Computed values

Compound, System, Functional, Remark, Result
Si-terminated bare CoSi2(111) surface (outermost trilayer Si-Co-Si), "C atom (bonded to 3 H and C; C-C 1.52 Å) of intact adsorbed acetylacetone (enol), θ = 0.91 nm⁻²", RPBE ΔSCF on r2SCAN+rVV10 geometries, not checked against measurements, "core-level C 1s binding-energy shift (relative to C bonded to 3 H and C in gaseous Hacac, 1.50 Å from its heavy neighbour, after adding the adsorbate-free surface's work function) -1.43 eV"
clean Ru(0001), "C atom (in C10H24N3W; bonded to 3 H and C; one of 6 alike) of reacted W(NtBu)2(NMe2)2 (split into C10H24N3W (on Ru) and C2H6N (on Ru)), θ = 0.63 nm⁻²", PBEsol ΔSCF on r2SCAN+rVV10 geometries, "not checked against measurements; other products may be lower; a charge-transfer final state, so the main line may lie higher", "core-level C 1s binding-energy shift (relative to C bonded to 3 H and C in gaseous W(NtBu)2(NMe2)2, after adding the adsorbate-free surface's work function) 0.30 eV"
amorphous Al2O3 bearing 7.2 fluorine atoms per square nanometer, "C atom (bonded to 3 H and C; one of 2 alike) of intact adsorbed iPrOH, θ = 0.90 nm⁻²", HSE06 ΔSCF on r2SCAN+rVV10 geometries, "not checked against measurements; one small patch, and a learned potential made the glass; the surface is metastable, as it has a lower form", core-level C 1s binding-energy shift (relative to C bonded to 3 H and C in gaseous iPrOH) 0.81 eV
clean Mo(110), "C atom (in C8H10O2Ru; bonded to 3 C and Ru; one of 2 alike) of reacted tricarbonyl(2,3-dimethylbutadiene)ruthenium (split into C8H10O2Ru (on Mo) and CO (on Mo)), θ = 0.89 nm⁻²", r2SCAN ΔSCF on r2SCAN+rVV10 geometries, "not checked against measurements; other products may be lower; a charge-transfer final state, so the main line may lie higher", "core-level C 1s binding-energy shift (relative to C bonded to 3 C and Ru in gaseous Ru(dmbd)(CO)3, after adding the adsorbate-free surface's work function) -1.65 eV; final-state (screening) part of the C 1s shift (relative to C bonded to 3 C and Ru in gaseous Ru(dmbd)(CO)3, after adding the adsorbate-free surface's work function) -2.04 eV"
"amorphous SiO2 after drying, with 1.4 free OH/nm² and exposed, strained Si centers", "C atom (bonded to 3 H and C; 0.4 Å above the adsorbate-free surface's top heavy atom) of intact adsorbed SiMe3(NEt2), θ = 0.69 nm⁻²", r2SCAN ΔSCF on r2SCAN+rVV10 geometries, "not checked against measurements; one small patch, and a learned potential made the glass; the surface is metastable, as it has a lower form", core-level C 1s binding-energy shift (relative to C bonded to 3 H and C in gaseous SiMe3(NEt2)) 0.28 eV; initial-state part of the C 1s shift (relative to C bonded to 3 H and C in gaseous SiMe3(NEt2)) 1.02 eV; final-state (screening) part of the C 1s shift (relative to C bonded to 3 H and C in gaseous SiMe3(NEt2)) -0.74 eV
"hydroxylated monoclinic HfO2(-111), with 2.3 terminal OH and 2.3 bridging OH per nm²", "C atom (bonded to 3 H and C) of intact adsorbed BuPO3H2, coverage 0.76 per nm²", HSE06 ΔSCF on r2SCAN+rVV10 geometries, "not checked against measurements; at best metastable, as a reacted form is lower", core-level C 1s binding-energy shift (relative to C bonded to 3 H and C in gaseous BuPO3H2) -0.92 eV
zincblende Si0.5Ge0.5, "Si-site C (C_Si), an ordered alloy, charge 0, atom: C with 4 Ge at 2.10 Å, part of the defect", HSE06 ΔSCF on r2SCAN geometries, "such values missed their lab check; metastable, as the same atoms form a lower defect; one k-point can split like atoms by about 0.3 eV", core-level C 1s binding-energy shift (relative to interstitial C at charge 0) 2.48 eV
clean amorphous InGaZnO4 surface, "C atom (in C3H9Si; bonded to 3 H and Si; one of 3 alike) of reacted SiMe3Cl (split into C3H9Si (on O) and Cl (on Zn)), θ = 0.86 nm⁻²", r2SCAN ΔSCF on r2SCAN+rVV10 geometries, "not checked against measurements; one small patch, and a learned potential made the glass; other products may be lower", core-level C 1s binding-energy shift (relative to C bonded to 3 H and Si in gaseous SiMe3Cl) 0.08 eV; initial-state part of the C 1s shift (relative to C bonded to 3 H and Si in gaseous SiMe3Cl) 0.89 eV; final-state (screening) part of the C 1s shift (relative to C bonded to 3 H and Si in gaseous SiMe3Cl) -0.81 eV